Task: estimate the r2SCAN+rVV10 result for ZrBaH$_{2}$Cl$_{8}$ (space group #2).
Answer: m$_{e}$* 2.40 m₀